Computed values

Calculations on substitutional As on the Ga site near the interface of Al$_2$O$_3$ on In$_{0.5}$Ga$_{0.5}$As(110) (0.9 Å deep in In$_{0.5}$Ga$_{0.5}$As, measured from interface 2 (lower (110) face of In$_{0.5}$Ga$_{0.5}$As against Al$_2$O$_3$), 3 As + 1 O neighbours) with TASK (remark: one site in one model; shallow levels aren't counted; includes a wider rearrangement of the stack) yield an equilibrium trap charge state with the Fermi level at E$_v$ of In$_{0.5}$Ga$_{0.5}$As of 0.00 e and a q (E$_F$ at In$_{0.5}$Ga$_{0.5}$As CBM) of -1 e.